Simulation summary

| crystal | symmetry | theory | remark | enthalpy of mixing ΔH_mix from the Immm end members Ra2PdO3 and Ba2PdO3 [meV/atom] |
|---|---|---|---|---|
| barium radium palladium oxide (Ba3RaPd2O6) | C2, no. 5 | GAM | doubtful: the cell and its end members may not have kept one structure | 2.089 |